Computed values

crystal & case & theory & remark & E$_{seg}$ relative to a substitutional site in bulk Cu (negative if bound) [eV] \\
\hline
Si at a Σ = 13 (431)[-111] symmetric tilt GB in face-centred cubic Cu & solute on the Cu site 1.3 Å away from the interface plane, boundary area of 0.98 nm² per solute atom & r²SCAN & this method missed its lab check & -0.06 \\